We ran LAK on r2SCAN geometries on a Ga atom (bonded to 4 O at 1.85 to 1.90 Å) in amorphous Ga-Zn oxide (Ga:Zn = 2:1) (defect-free, quenched sample 8) (remark: such values missed their lab check; a learned potential made the glass) and found that its C_Q (e²qQ/h) of ⁷¹Ga is -15.8 MHz.

When a Ga atom (bonded to 4 O and 1 H; to 4 O without the defect; 1.78 Å from the defect) at an O vacancy holding one H (charge +1; as H on metal; the missing O was bonded to 3 Ga; nearest metals Ga at 1.8 Å, Ga at 2.2 Å, Ga at 2.3 Å, Ga at 3.1 Å and Ga at 3.6 Å) in amorphous Ga2O3 (a-Ga2O3) is calculated with HSE06 on r2SCAN geometries (remark: such values missed their lab check; a learned potential made the glass), the C_Q (e²qQ/h) of ⁷¹Ga is -27.6 MHz.

We ran LAK on r2SCAN geometries on a Ga atom (bonded to 4 O; 3.70 Å from the defect) at interstitial H (charge -1; as H on metal; nearest metals Ga at 1.6 Å, In at 2.1 Å, Ga at 3.0 Å, Ga at 3.0 Å and Ga at 3.3 Å) in a-In-Ga-O (cation ratio In:Ga = 1:5) (remark: such values missed their lab check; a learned potential made the glass; usually not the lowest form at this charge) and found that its C_Q (e²qQ/h) of ⁷¹Ga is 29.3 MHz.

When a Ga atom (bonded to 4 O; 3.81 Å from the defect) at an O vacancy holding one H (charge -1; as H on metal; the missing O was bonded to 2 Ga and 1 Zn; nearest metals Ga at 1.6 Å, Zn at 1.7 Å, Ga at 1.9 Å, Ga at 2.9 Å and Zn at 3.4 Å) in a-In–Ga–Zn–O with cation ratio In:Ga:Zn = 1:3:2 is calculated with DFT-r2SCAN (remark: such values missed their lab check; a learned potential made the glass; it may ionize in a larger cell; metals trap two of the electrons, and in HSE06 such forms are almost never as stable as charge +1), the C_Q (e²qQ/h) of ⁷¹Ga is -17.2 MHz and the quadrupole asymmetry parameter η is 0.46.

When a Ga atom (neighbours O at 1.80, 1.86 and 1.91 Å; H at 1.66 Å; nearest metal Ga at 2.95 Å; 1.6 Å from the defect) at an O vacancy holding one H (charge +1; as H on metal; the missing O was bonded to 3 Ga; nearest metals Ga at 1.6 Å, Ga at 1.9 Å, Ga at 3.0 Å, Ga at 3.2 Å and Ga at 3.6 Å) in a-Ga-Zn-O (cation ratio Ga:Zn = 5:1) is calculated with DFT-r2SCAN (remark: such values missed their lab check; a learned potential made the glass; includes a lasting rearrangement of the glass), the C_Q (e²qQ/h) of ⁷¹Ga is -26.5 MHz and the quadrupole asymmetry parameter η is 0.51.

When a Ga atom (bonded to 5 O; 3.49 Å from the defect) at an O vacancy holding two H (charge 0; as two H on metals; the missing O was bonded to 3 Ga and 1 Zn; nearest metals Ga at 1.7 Å, Ga at 2.0 Å, Ga at 2.4 Å, Zn at 2.7 Å and Ga at 3.5 Å) in a-In–Ga–Zn–O with cation ratio In:Ga:Zn = 1:4:1 is calculated with DFT-r2SCAN (remark: such values missed their lab check; a learned potential made the glass), the C_Q (e²qQ/h) of ⁷¹Ga is 16.0 MHz and the quadrupole asymmetry parameter η is 0.76.

We ran DFT-r2SCAN on a Ga atom (bonded to 4 O; 3.21 Å from the defect) at an O vacancy (charge +2; the missing O was bonded to 1 In and 2 Ga; nearest metals Ga at 2.0 Å, In at 2.6 Å, Zn at 2.8 Å, Ga at 2.8 Å and Ga at 3.2 Å) in amorphous InGaZnO4 of low density (5.24 g/cm³) (remark: such values missed their lab check; a learned potential made the glass; includes a lasting rearrangement of the glass) and found that its C_Q (e²qQ/h) of ⁷¹Ga is 8.1 MHz and its quadrupole asymmetry parameter η is 0.67.

When a Ga atom (bonded to 4 O; 3.71 Å from the defect) at an O vacancy (charge 0; the missing O was bonded to 2 In and 1 Ga; nearest metals Ga at 1.5 Å, In at 1.8 Å, In at 2.3 Å, Ga at 3.4 Å and Ga at 3.4 Å) in amorphous In-Ga oxide (In:Ga = 1:2) is calculated with DFT-r2SCAN (remark: such values missed their lab check; a learned potential made the glass), the C_Q (e²qQ/h) of ⁷¹Ga is 22.2 MHz and the quadrupole asymmetry parameter η is 0.73.

When a Ga atom (bonded to 4 O; to 5 O without the defect; 3.69 Å from the defect) at interstitial H (charge -1; as H on metal; nearest metals In at 1.9 Å, In at 2.0 Å, Ga at 3.0 Å, Ga at 3.2 Å and In at 3.4 Å) in a-In–Ga–Zn–O with cation ratio In:Ga:Zn = 2:3:1 is calculated with HSE06 on r2SCAN geometries (remark: such values missed their lab check; a learned potential made the glass; the structure isn't a minimum in HSE06; usually not the lowest form at this charge), the C_Q (e²qQ/h) of ⁷¹Ga is -18.5 MHz.

When a Ga atom (bonded to 4 O; 2.36 Å from the defect) at interstitial H (charge -1; as a hydroxyl; nearest metals Ga at 2.4 Å, In at 2.4 Å, In at 2.5 Å, In at 2.7 Å and In at 3.5 Å) in a-In-Ga-O (cation ratio In:Ga = 3:1) is calculated with HSE06 on r2SCAN geometries (remark: such values missed their lab check; a learned potential made the glass; metals trap two of the electrons, and in HSE06 such forms are almost never as stable as charge +1; includes a lasting rearrangement of the glass), the C_Q (e²qQ/h) of ⁷¹Ga is 26.1 MHz.

We ran DFT-r2SCAN on a Ga atom (bonded to 5 O; 3.08 Å from the defect) at interstitial H (charge -1; as a hydroxyl; nearest metals Ga at 2.5 Å, In at 2.7 Å, In at 3.0 Å, Ga at 3.1 Å and Zn at 3.1 Å) in a-In–Ga–Zn–O with cation ratio In:Ga:Zn = 1:2:1 (remark: such values missed their lab check; a learned potential made the glass; it may ionize in a larger cell; metals trap two of the electrons, and in HSE06 such forms are almost never as stable as charge +1) and found that its C_Q (e²qQ/h) of ⁷¹Ga is 9.2 MHz and its quadrupole asymmetry parameter η is 0.88.